Simulation summary

According to PET-MAD-S 1.6 (machine-learned potential), yttrium scandium indium nitride (Y6ScInN8) in C2/m has a G_VRH of 109.7 GPa, a Young's modulus (Voigt–Reuss–Hill average) of 266.5 GPa, an isotropic Poisson ratio (VRH) of 0.214, a longitudinal wave velocity of the polycrystalline aggregate of 7.119 km s⁻¹, an aggregate shear-wave velocity VS of 4.292 km s⁻¹ and a Debye temperature from elastic wave velocities of 585.8 K.